First-principles data

crystal	symmetry	functional	result
CsCd(NO3)Br2	P6_3/mmc, hexagonal	r2SCAN with spin-orbit coupling	valence-band-edge spin splitting calculated with r²SCAN 0.000 meV; VBM k-linear spin-splitting strength (r2SCAN+SOC) 0.00 eV Å; proportion of Rashba-type spin texture at the VB edge calculated with r²SCAN 0.00 %; spin splitting at the bottom of the conduction band with the r2SCAN meta-GGA 0.000 meV; linear-in-k spin-splitting parameter of the conduction band edge from r²SCAN 0.00 eV Å
Bi4Te3Se3	R3m, rhombohedral	r2SCAN with spin-orbit coupling	valence-band-edge spin splitting calculated with r²SCAN 22 meV; spin splitting at the bottom of the conduction band with the r2SCAN meta-GGA 131 meV; linear-in-k spin-splitting parameter of the conduction band edge from r²SCAN 1.75 eV Å; Rashba contribution to the spin texture at the conduction band edge (r2SCAN) 100 %; uniaxial spin fraction at the CB edge (r2SCAN) 50 %
Ga7Te10	R32, rhombohedral	r2SCAN with spin-orbit coupling	valence-band-edge spin splitting calculated with r²SCAN 13 meV; VBM k-linear spin-splitting strength (r2SCAN+SOC) 0.14 eV Å; proportion of Rashba-type spin texture at the VB edge calculated with r²SCAN 0.00 %; single-axis spin fraction at the valence band edge in r²SCAN 40 %; overall proportion of VBM spin polarization along one axis from r2SCAN 36 %
Li2TaNbO6	R3, rhombohedral	r2SCAN with spin-orbit coupling	valence-band-edge spin splitting calculated with r²SCAN 26 meV; spin splitting at the bottom of the conduction band with the r2SCAN meta-GGA 85 meV; linear-in-k spin-splitting parameter of the conduction band edge from r²SCAN 0.23 eV Å; Rashba contribution to the spin texture at the conduction band edge (r2SCAN) 0.00 %; uniaxial spin fraction at the CB edge (r2SCAN) 100 %
LiBiS2	R-3m, rhombohedral	r2SCAN with spin-orbit coupling	valence-band-edge spin splitting calculated with r²SCAN 0.000 meV; VBM k-linear spin-splitting strength (r2SCAN+SOC) 0.00 eV Å; proportion of Rashba-type spin texture at the VB edge calculated with r²SCAN 0.00 %; spin splitting at the bottom of the conduction band with the r2SCAN meta-GGA 0.000 meV; linear-in-k spin-splitting parameter of the conduction band edge from r²SCAN 0.00 eV Å
In27BiP26	F-43m, cubic	r2SCAN with spin-orbit coupling	valence-band-edge spin splitting calculated with r²SCAN 0.000 meV; spin splitting at the bottom of the conduction band with the r2SCAN meta-GGA 0.000 meV; linear-in-k spin-splitting parameter of the conduction band edge from r²SCAN 0.00 eV Å; Rashba contribution to the spin texture at the conduction band edge (r2SCAN) 0.00 %; valley splitting at the valence band maximum (r2SCAN) 0.000 meV
BaAl2Te4	P4/nbm	r2SCAN with spin-orbit coupling	valence-band-edge spin splitting calculated with r²SCAN 0.000 meV; VBM k-linear spin-splitting strength (r2SCAN+SOC) 0.00 eV Å; proportion of Rashba-type spin texture at the VB edge calculated with r²SCAN 0.00 %; spin splitting at the bottom of the conduction band with the r2SCAN meta-GGA 0.000 meV; linear-in-k spin-splitting parameter of the conduction band edge from r²SCAN 0.00 eV Å
TlLuTe2	R-3m, rhombohedral	r2SCAN with spin-orbit coupling	valence-band-edge spin splitting calculated with r²SCAN 0.000 meV; VBM k-linear spin-splitting strength (r2SCAN+SOC) 0.00 eV Å; proportion of Rashba-type spin texture at the VB edge calculated with r²SCAN 0.00 %; spin splitting at the bottom of the conduction band with the r2SCAN meta-GGA 0.000 meV; linear-in-k spin-splitting parameter of the conduction band edge from r²SCAN 0.00 eV Å
Ba24MoTe15O72	P3m1	r2SCAN with spin-orbit coupling	valence-band-edge spin splitting calculated with r²SCAN 0.000 meV; VBM k-linear spin-splitting strength (r2SCAN+SOC) 0.00 eV Å; proportion of Rashba-type spin texture at the VB edge calculated with r²SCAN 0.00 %; spin splitting at the bottom of the conduction band with the r2SCAN meta-GGA 0.000 meV; linear-in-k spin-splitting parameter of the conduction band edge from r²SCAN 0.00 eV Å
AgGaTeS	Cc, monoclinic	r2SCAN with spin-orbit coupling	valence-band-edge spin splitting calculated with r²SCAN 22 meV; VBM k-linear spin-splitting strength (r2SCAN+SOC) 0.56 eV Å; proportion of Rashba-type spin texture at the VB edge calculated with r²SCAN 34 %; single-axis spin fraction at the valence band edge in r²SCAN 66 %; overall proportion of VBM spin polarization along one axis from r2SCAN 66 %
AgCdAlTe3	I-42d, tetragonal	r2SCAN with spin-orbit coupling	valence-band-edge spin splitting calculated with r²SCAN 15 meV; VBM k-linear spin-splitting strength (r2SCAN+SOC) 0.36 eV Å; proportion of Rashba-type spin texture at the VB edge calculated with r²SCAN 0.00 %; single-axis spin fraction at the valence band edge in r²SCAN 50 %; overall proportion of VBM spin polarization along one axis from r2SCAN 50 %
tellurium pentoxide	P2_1, monoclinic	r2SCAN with spin-orbit coupling	valence-band-edge spin splitting calculated with r²SCAN 5 meV; spin splitting at the bottom of the conduction band with the r2SCAN meta-GGA 7 meV; linear-in-k spin-splitting parameter of the conduction band edge from r²SCAN 0.11 eV Å; Rashba contribution to the spin texture at the conduction band edge (r2SCAN) 20 %; uniaxial spin fraction at the CB edge (r2SCAN) 58 %